{"formula": "NbMo", "sg": "Fd-3m, no. 227", "observed": "Nb0.5Mo0.5 (alloy, bcc, Im-3m): Debye temperature 380 K (calorimetric)", "xc": "PBEsol", "θ_D from elastic constants [K]": 397.0}
{"formula": "NbS2H", "sg": "R3m, no. 160", "xc": "PBEsol on HSE06 bands+SOC", "mean mobility of electrons over crystal directions at 300 K [cm2/V·s]": 174.8, "300 K electron mobility parallel to the basal plane [cm2/V·s]": 165.6, "mobility of electrons parallel to the c axis at T = 300 K [cm2/V·s]": 193.0, "isotropically averaged hole mobility (T = 300 K) [cm2/V·s]": 112.3, "in-plane (ab) hole mobility at 300 K [cm2/V·s]": 143.6, "μ_h along c at 300 K [cm2/V·s]": 49.70}